Crystal	System	Theory	Remark	Result
gas-phase reaction Ga(NHMe)3 → GaH(NHMe)2 + HN=CH2	-	ωB97M-V//PBE0-D3(BJ) in PySCF	not checked against measurements	ΔH_rxn at 298 K 124.6 kJ/mol
gas-phase reaction GeCl4 + HF → GeFCl3 + HCl	-	ωB97M(2)//PBE0-D3(BJ)	-	ΔH_rxn at 298 K 3.5 kJ/mol
gas-phase reaction Ti(nPr)(NMe2)3 → TiH(NMe2)3 + propene	-	CCSD(T)//PBE0-D3(BJ)	not checked against measurements	ΔH_rxn at 298 K 110.6 kJ/mol
the gas-phase oxidative addition Ru(chd)(CO)2 + HI → RuH(chd)I(CO)2	chd: 1,3-cyclohexadiene	PW6B95-D3(BJ)//ωB97X-D3(BJ)	the same calculation in ωB97M-V missed its lab check on transition metals' reaction enthalpies; a species has a lower, rearranged form; the path may end in a higher isomer of the product	Δ_rH(298 K) -139.4 kJ/mol